According to r2SCAN+rVV10, the (11-20) surface of PdNi$_2$InSb in P3m1, No. 156 (film thickness 6.3 Å) has a surface energy per unit area of 1.36 J m⁻². According to HSE, the (110) surface of V5Al4 in I4/mmm (12.2 Å film) (remark: doubtful: it includes the strain energy of another functional's geometry) has a surface energy per unit area of 1.92 J m⁻². According to revTPSS, delta-Ni2Al3 in P-3m1 has an electronic density of states near the Fermi level (within about 0.4 eV) of 0.288 states/eV per atom. According to r2SCAN+SOC, the neutral Sc self-interstitial ($\mathrm{Sc_{i}}$) in ScPtGe in Pnma, No. 62 (supercell size: 24 atoms, reference: pure elements) (remark: doubtful: it includes the strain energy of another functional's geometry) has an E$_{form}$ of 2.25 eV. At the r²SCAN level, a neutral As vacancy (site 1 of 3) in GaAl5As4Sb2 in P2 (24-atom cell, from the pure elements) shows an E$_{form}$ of 4.09 eV. At the HSE level, neutral Rh on the Mg site ($\mathrm{Rh_{Mg}}$) in MgRh$_2$PtB in P4/mmm, No. 123 (30-atom host supercell) shows an electronic density of states near the Fermi level (within about 0.4 eV) of 0.472 states/eV per atom. According to HISS+SOC, the (100) surface of Zr2AuAl2 in P4/mbm (19.7 Å film) has an electronic density of states near the Fermi level (within about 0.2 eV) of 0.271 states/eV per atom. According to WC, N substituting for O ($\mathrm{N_{O}}$) (site 1 of 3) in lanthanum disilicate in C2/m, No. 12 (1 out of 21) has a computed widest gap in the density of states around E$_F$ of 2.966 eV and a computed highest occupied to lowest unoccupied eigenvalue gap of 0.945 eV. According to r²SCAN, BaLaAgS$_3$ in P2$_1$/m, No. 11 has a mean atomic volume of 25.5 Å3/atom. According to r2SCAN-L, L12 Pt$_3$Sn in Pm-3m, No. 221 has an electronic density of states near the Fermi level (within about 0.4 eV) of 0.335 states/eV per atom. At the MS-PBEl level, the (100) surface of HfWO$_4$ in I4$_1$md, No. 109 (film thickness 10.2 Å) shows a work function φ of 3.64 eV. At the r²SCAN level, Na$_3$CrO$_4$ in I-42m, No. 121 shows a net magnetization of 0.12 μB per atom. At the GGA-PBEsol level, Ti$_4$Ru$_5$Al in P4/mmm, No. 123 shows a ΔE$_f$ of -0.76 eV per atom. According to r2SCAN+SOC, the (110) surface of Y2Pt2In3 in C2/m (11.9 Å film) has a computed band gap E$_g$ of 0.00 eV. According to r²SCAN, ScHfN$_2$ in P4/mmm, No. 123 has a cell length a of 3.187 angstrom, a c of 4.495 angstrom, a theoretical density of 9.144 g/cc, a mean NN distance of 2.247 angstrom and a minimum atomic pair distance r$_{min}$ of 2.247 angstrom. According to LDA, Ti$_3$Te in Pm-3m, No. 221 has an electronic density of states near the Fermi level (within about 0.2 eV) of 1.384 states/eV per atom.